First-principles data

- MgGaSe<sub>2</sub>I in P2/m, no. 10: DFT (PBEsol) frequency of the lowest Γ-point optical mode (negative values denote imaginary frequencies) 33.76 cm⁻¹
- Ru2PdNiSi8 in P2/m: PET-OMat-S (machine-learned potential) frequency of the lowest Γ-point optical mode (negative values denote imaginary frequencies) 44.01 cm⁻¹
- Ba3WSe6 in Fm-3m: PET-MAD-S 1.6 (machine-learned potential) frequency of the lowest Γ-point optical mode (negative values denote imaginary frequencies) -75.67 cm⁻¹
- InGaPBi in Pmm2, no. 25: DFT-LDA frequency of the lowest Γ-point optical mode (negative values denote imaginary frequencies) 32.02 cm⁻¹
- AgAlTe<sub>2</sub> (silver aluminum telluride) in P-3m1, no. 164, +3% biaxial strain parallel to (0001), zero out-of-plane strain: DFT (PBEsol) frequency of the lowest Γ-point optical mode (negative values denote imaginary frequencies) 33.60 cm⁻¹
- GeI<sub>2</sub> (germanium diiodide), two-dimensional (2D) nanosheet: DFT-LDA frequency of the lowest Γ-point optical mode (negative values denote imaginary frequencies) 86.69 cm⁻¹
- LuInN<sub>2</sub> in P4/mmm, no. 123: DFT (PBE) frequency of the lowest Γ-point optical mode (negative values denote imaginary frequencies) 102.8 cm⁻¹
- Cs<sub>2</sub>BrI in P4/mmm, no. 123: BLYP frequency of the lowest Γ-point optical mode (negative values denote imaginary frequencies) 20.99 cm⁻¹
- 2H-SiGe, under uniaxial strain of -2.25% in the [1-100] direction, other dimensions fixed: DFT-LDA frequency of the lowest Γ-point optical mode (negative values denote imaginary frequencies) 70.18 cm⁻¹
- hcp gold, -0.8% (11-20) biaxial strain: PBE+D3 frequency of the lowest Γ-point optical mode (negative values denote imaginary frequencies) 30.64 cm⁻¹
- TaNb<sub>2</sub>Mo<sub>3</sub>Co<sub>7</sub> in R3m, no. 160: SevenNet-l3i5 (machine-learned potential) frequency of the lowest Γ-point optical mode (negative values denote imaginary frequencies) 66.86 cm⁻¹
- cubic perovskite SZO: WC frequency of the lowest Γ-point optical mode (negative values denote imaginary frequencies) -57.71 cm⁻¹
- KYF4 in R-3m: PET-MAD-S 1.6 (machine-learned potential) frequency of the lowest Γ-point optical mode (negative values denote imaginary frequencies) 91.97 cm⁻¹
- Cr2Tl in I4/mmm, +1.5% uniaxial strain along [001], other dimensions held: r2SCAN meta-GGA frequency of the lowest Γ-point optical mode (negative values denote imaginary frequencies) 117.2 cm⁻¹
- SnSi<sub>4</sub>C<sub>5</sub> in R3m, no. 160: DFT (PBE) frequency of the lowest Γ-point optical mode (negative values denote imaginary frequencies) 100.1 cm⁻¹, orientationally averaged electronic relative permittivity ε<sub>r</sub>,∞ 7.673
- FeCo<sub>4</sub>Ni<sub>3</sub> in P-4m2, no. 115: MEAM (force field) frequency of the lowest Γ-point optical mode (negative values denote imaginary frequencies) 146.2 cm⁻¹